First-principles data

α-cristobalite SiO2(101) with 4.9 single silanols per nm², surface O atom (bonded to H and Si, and to Hf of the adsorbate; level with the adsorbate-free surface's top heavy atom) beside the adsorbed product of the step O-Hf(NEtMe)3* + H2 → O-HfH(NEtMe)2* + HNEtMe (earlier: Hf(NEtMe)4 binds at O-H and loses NEtMe as HNEtMe), coverage 0.61 per nm² | r2SCAN+rVV10 (remark: the product may have lower forms) | bond length O-H: 0.97 Å | bond length O-Si: 1.65 Å | bond length O-Hf (to the adsorbate): 2.52 Å
amorphous Al₂O₃ with 7.2 OH groups/nm², surface O atom (bonded to H and Al, and to Hf of the adsorbate; 0.1 Å below the adsorbate-free surface's top heavy atom) beside the adsorbed product of the step O-H* + HfCl4 → O-HfCl3* + HCl, adsorbate coverage of 0.90 per nm² | r2SCAN+rVV10 (remark: one small patch, and a learned potential made the glass; the surface is metastable, as it has a lower form; the product may have lower forms) | bond length O-H: 0.96 Å | bond length O-Al: 1.82 Å | bond length O-Hf (to the adsorbate): 2.14 Å
amorphous InGaZnO₄ with 6.9 OH groups/nm², O atom (in CH4AlO; bonded to H and Al; accepting an H bond from O) of the adsorbed product of the step O-AlMe2* + H2O → O-AlMe(OH)* + CH4 (earlier: AlMe3 monomer binds at O-H and loses Me as CH4), adsorbate coverage of 0.86 per nm² | r2SCAN+rVV10 (remark: one small patch, and a learned potential made the glass; the surface is metastable, as it has a lower form; the product may have lower forms) | bond length O-H: 0.96 Å | bond length O-Al: 1.74 Å | hydrogen-bond length from H to its acceptor (accepted from O): 1.76 Å | height above the adsorbate-free surface's top heavy atom: -0.1 Å
bare m-HfO₂(1̄11) surface, O atom (bonded to H and C, and to Hf of the surface) of intact adsorbed hexafluoroacetylacetone (enol), adsorbate coverage of 0.76 per nm² | r2SCAN+rVV10 (remark: at best metastable, as a reacted form is lower) | bond length O-H: 0.97 Å | bond length O-C: 1.47 Å | bond length O-Hf (to the surface): 2.41 Å | height above the adsorbate-free surface's top heavy atom: 1.4 Å
clean Si(100)-p(2×2) with buckled dimers, O atom (bonded to H and C) of intact adsorbed EtCOOH, adsorbate coverage of 0.85 per nm² | r2SCAN+rVV10 | bond length O-H: 0.97 Å | bond length O-C: 1.39 Å | height above the adsorbate-free surface's top heavy atom: 2.1 Å